Computed values

bare Cu(111) versus amorphous HfO2 with 6.7 OH per nm², initial uptake of HfI4 after the inhibitor acetylacetone (enol) (100 Pa; a full layer wherever it stays), precursor at 10 Pa | transition-state theory on rev-vdW-DF2//r2SCAN+rVV10 (no better than guessing on published processes) (remark: this method missed its lab check on sticking probabilities; first steps on ideal surfaces, not a film's selectivity; one patch of a glass that a learned potential made; this approach missed its lab check on selectivity; uptake on Cu(111) is rough; uptake on HfO2 is rough) | base-10 logarithm of the uptake rate on Cu(111) relative to HfO2 at 150 °C: 13.3 | base-10 logarithm of the uptake rate on Cu(111) relative to HfO2 at 250 °C: 11.8